Within r²SCAN-L, Hf5 Zn1(1 1 0) surface in P4/mmm, no. 123 (8.9 Å slab) is found to have a work function of 4.03 eV.
Within optPBE-vdW, a film, in (101) orientation, of Al4 Au1 Pd1 (~14 Å thick ({111} of the parent cubic lattice), outermost Al replaced by Ga) is found to have a work function of 4.58 eV.
Within HSE06, Pt1 Rh4 Ti5(1 0 1) surface in P4/mmm, no. 123 (5.7 Å slab) is found to have a work function of 4.04 eV.
Within BLYP, Al3 Cu4(11-20) surface in R3m, no. 160 (6.8 Å slab) is found to have a work function of 3.78 eV.
Within PBEsol, a film, in (101) orientation, of Cu1 In4 Ni1 (~7 Å thick ({111} of the parent cubic lattice), outermost In replaced by Au) is found to have a work function of 4.91 eV.
Ag1 Au1 In1(1 0 0) surface in P4/nmm, no. 129 (8.9 Å slab) was studied in LDA (remark: doubtful), where its work function equals 4.44 eV.
Al2 Cu4 Ni1(11-20) surface in R3m, no. 160 (4.0 Å slab) was studied in r2SCAN, where its work function equals 4.52 eV.
Cu1 Mg1 Pd1 Zr1(1 1 0) surface in F-43m, no. 216 (13.6 Å slab) was studied in LDA, where its work function equals 3.99 eV.
Ba5 Ga1 Mg4(1 1 0) surface in P4/mmm, no. 123 (8.8 Å slab) was studied in LDA, where its work function equals 2.79 eV.
Al2 Ni1 Ta1(1 1 0) surface in P4/mmm, no. 123 (8.0 Å slab) was studied in TASK, where its work function equals 4.14 eV.
Ir1 Ru1(0 0 1) surface in Pmma, no. 51 (9.4 Å slab) was studied in r2SCAN, where its work function equals 5.36 eV.
Rh2 Zn1(0 0 1) surface in I4/mmm, no. 139 (21.9 Å slab) was studied in v2-sregTM, where its work function equals 5.17 eV.
The (11-20) surface of Ta4Mo3 in R3m (11.3 Å film) was studied in BEEF-vdW, where its work function equals 4.81 eV.
Within LDA, the (10-10) surface of Rh3Sn in P63/mmc (4.8 Å film) is found to have a work function of 4.91 eV.
Within PBEsol, Bi2 P1 Sn4(10-11) surface in R-3m, no. 166 (3.7 Å slab) is found to have a work function of 4.17 eV.
Within HSE06, the (001) surface of Ca3RhCu in Pmmn (19.4 Å film) is found to have a work function of 3.16 eV.
Ga1 Hf2 Zn2(1 0 0) surface in Cmmm, no. 65 (10.5 Å slab) was studied in optB88-vdW, where its work function equals 4.64 eV.
Cu1 Ga1 Zn3(1 0 0) surface in Cmcm, no. 63 (8.6 Å slab) was studied in r2SCAN, where its work function equals 4.62 eV.
Within PBEsol, Al2 Ba1 Pd1 Pt1(1 1 0) surface in Cmme, no. 67 (4.5 Å slab) is found to have a work function of 2.48 eV.
A (110) film of RhZn (about 10 Å thick, with Au for the outermost Rh) was studied in PBEsol, where its work function equals 4.99 eV.
Within HSE06, the (10-10) surface of Nb2V3Fe in P63/mmc (4.3 Å film) is found to have a work function of 4.10 eV.
Hf5 Mn4 Ru1(1 1 0) surface in P4/mmm, no. 123 (8.9 Å slab) was studied in r2SCAN, where its work function equals 4.27 eV.
The (110) surface of MgHfPtPd in F-43m (11.4 Å film) was studied in r²SCAN+SOC, where its work function equals 4.12 eV.
Ge2 Si1 Sn2(0 1 0) surface in C2/m, no. 12 (7.6 Å slab) was studied in PBEsol, where its work function equals 4.34 eV.
hexagonal chromium disilicide(0001) surface (8.4 Å slab) was studied in r2SCAN, where its work function equals 4.19 eV. In the lab, CrSi2 (P6222) shows a work function of 3.78 eV.
Bi2 Ge1 Rh3(1 0 0) surface in Cmc21, no. 36 (11.6 Å slab) was studied in HISS, where its work function equals 4.55 eV.
Within r2SCAN, C1 N1 Nb2(11-20) surface in P-6m2, no. 187 (6.0 Å slab) is found to have a work function of 3.92 eV.
Within r2SCAN, Ag2 Au6 Ge1(1 1 0) surface in Cmmm, no. 65 (13.8 Å slab) is found to have a work function of 4.90 eV.
Al1 Au2 Ca1(1 0 0) surface in Pnma, no. 62 (11.2 Å slab) was studied in r²SCAN+SOC, where its work function equals 4.29 eV.
In5 Pt1(1 0 0) surface in P21/m, no. 11 (12.5 Å slab) was studied in HISS, where its work function equals 4.25 eV.
Co4 Rh3(11-20) surface in R-3m, no. 166 (3.9 Å slab) was studied in LDA, where its work function equals 4.36 eV.
Within HSE06, Sc8 Ta1(0 0 1) surface in I4/mmm, no. 139 (6.7 Å slab) is found to have a work function of 3.12 eV.